DFT results

Q: What does LDA give for CuInW2O8 in C2/c (remark: doubtful: it includes the strain energy of another functional's geometry)?
A: The ΔE$_f$ is -2.13 eV/atom.

Q: What does PET-OMat-S (machine-learned potential) give for Hf$_2$Sn in Cmmm?
A: The ΔE$_f$ is -0.30 eV/atom.

Q: What does HSE06 give for Mo$_2$N$_3$Ta in R32 (remark: doubtful: it includes the strain energy of another functional's geometry)?
A: The ΔE$_f$ is -0.60 eV/atom.

Q: What does r2SCAN give for Ga$_4$HfSb$_4$ScZr$_2$ in Imm2?
A: The ΔE$_f$ is -0.48 eV/atom.